Calculated properties

Within r2SCAN, La$_{6}$AlGe$_{2}$ (space group Immm) is found to have a bulk modulus B$_{0}$ of 41 GPa.
Within r2SCAN, ordered Ba$_{0.5}$Sr$_{0.5}$In$_{3}$ (space group P-6m2) is found to have a shear modulus of 7.0 GPa, an E of 19.5 GPa, a Poisson's ratio σ of 0.40, a ρ of 6.17 g/cm^3, a B of 29.9 GPa and an A^U of 5.6.
Within r2SCAN, La$_{2}$Zn$_{7}$Ga (space group P-4m2) is found to have a shortest Zn–Zn distance of 2.49 Å, a NN Zn–Ga separation of 2.56 Å and a NN La–Zn separation of 3.30 Å.
Within r2SCAN shifted to the HSE06 gap with spin–orbit coupling, BiMgSe$_{2}$I (space group C2/m) is found to have a long-wavelength refractive index of 2.99, a high-frequency dielectric constant of 8.93, a refractive index at 589 nm of 3.59, a static electronic birefringence of 0.346, a birefringence at 589 nm of 0.620 and an absorption threshold for vertical transitions at α = 1 μm⁻¹ of 1.79 eV.
Within r2SCAN, La2Ta3Si4 (space group P21/c) is found to have a total DOS at the Fermi energy calculated with SOC of 0.47 per eV per atom and a cohesive energy including spin-orbit coupling of 6.06 eV/atom.
Ag$_{5}$Cl$_{2}$F$_{5}$ (space group P-1) was studied in r2SCAN, where its Ag 4d orbital occupancy per atom equals 9.7, its occupied Ag 4d band centre relative to E$_{F}$ equals -2.28 eV, its Cl 3p orbital occupancy per atom equals 5.5, its occupied Cl 3p band centre relative to E$_{F}$ equals -3.44 eV, its F 2p orbital occupancy per atom equals 5.7 and its occupied F 2p band centre relative to E$_{F}$ equals -3.91 eV.
Within r2SCAN, HfTiCuAu (space group P4mm) is found to have a mean imaginary part of the interband dielectric function from 800 to 2500 nm of 20.
Within r2SCAN+rVV10, Fr$_{2}$ZrSe$_{3}$ (space group Cmcm) is found to have an E above hull of 0.0 meV/atom, a ρ of 5.61 g/cm^3 and a ΔH$_{f}$ (incl. SOC) of -1.600 eV/atom.